Task: estimate the r2SCAN result for YMg2Sn2 (P4/mmm).
Answer: field gradient Vzz (Y) 1.92 ×10²¹ V/m², field gradient's asymmetry (Y) 0.00, field gradient Vzz (Mg) -0.51 ×10²¹ V/m², field gradient's asymmetry (Mg) 0.80, quadrupole coupling size (Mg) 2.47 MHz and highest NQR line (Mg) 0.675 MHz

Q: What does r2SCAN+U give for NaAgNpBr<sub>6</sub> (No. 163)?
A: The field gradient Vzz (Br) is 15.0 ×10²¹ V/m², the field gradient's asymmetry (Br) is 0.70, the quadrupole coupling size (Br) is 112 MHz and the highest NQR line (Br) is 60.5 MHz.

Q: What does r2SCAN+rVV10 give for KAgTe (No. 194)?
A: The field gradient Vzz (K) is -0.18 ×10²¹ V/m², the field gradient's asymmetry (K) is 0.00, the quadrupole coupling size (K) is 0.263 MHz, the highest NQR line (K) is 0.131 MHz, the field gradient Vzz (Ag) is 16.3 ×10²¹ V/m² and the field gradient's asymmetry (Ag) is 0.00.

Task: estimate the r2SCAN result for Fr<sub>2</sub>HfTe<sub>3</sub>O<sub>12</sub> (No. 166).
Answer: field gradient Vzz (Te) -18.1 ×10²¹ V/m² and field gradient's asymmetry (Te) 0.31